Computed values

compound, symmetry, functional, result
KNaMg2H6, "Fm-3m, No. 225", r2SCAN+rVV10, density 1.64 g/cm³; energy above competing phases 13 meV/atom; cohesive energy 2.30 eV/atom
VSb2, "I4/mcm, No. 140", r2SCAN+D4, density 7.75 g/cm³; states at Fermi level 0.48 per eV per atom
Rb2TeI2Br4, "I4/m, No. 87", r2SCAN+rVV10, density 4.35 g/cm³; energy above competing phases 4 meV/atom; cohesive energy 2.53 eV/atom
MnGa4, "Im-3m, No. 229", r2SCAN, density 6.42 g/cm³; energy above competing phases -36 meV/atom; cohesive energy 3.06 eV/atom; states at Fermi level 0.22 per eV per atom
Tl3In3TeS2, "P31m, No. 157", r2SCAN+rVV10, density 7.38 g/cm³; cohesive energy 3.02 eV/atom
TlLaBrCl3, Pmc21, r2SCAN+rVV10, density 5.30 g/cm³; energy above competing phases 55 meV/atom; cohesive energy 4.18 eV/atom
KAg3S2, "Fd-3m, No. 227", r2SCAN, density 5.04 g/cm³; energy above competing phases 17 meV/atom; cohesive energy 3.05 eV/atom
Li2IrTlH6, "R3m, No. 160", r2SCAN, density 6.55 g/cm³; energy above competing phases 61 meV/atom; cohesive energy 2.94 eV/atom